First-principles data

Crystal  Space group  Case  Functional  Result  observed
ordered LiTa0.5Nb0.5O3  R3, #146  +4.5% isotropic strain within the (0001) plane  DFT-PBE  lattice strain perpendicular to the (0001) planes -0.642 %  -
TlCl  Fm-3m  -  DFT-PBEsol  incompressibility 24 GPa  TlCl (Pm-3m): bulk modulus = 23.5 GPa